Computed values

Crystal	Space group	System	Functional	Cell volume per atom [Å³ per atom]
CuNi	P3m1	2 GPa	PET-OMat-S (machine-learned potential)	11.1
TaNb3B4	Pm-3m	-1.6% uniaxial strain along [110]	HSE06	12.0